First-principles data

| Crystal | Space group | Functional | Remark | Highest-frequency Γ mode without LO–TO splitting [cm⁻¹] |
|---|---|---|---|---|
| Ag2CdZrTe4 | I-42m | PET-OMat-S (machine-learned potential) | without LO-TO splitting | 211 |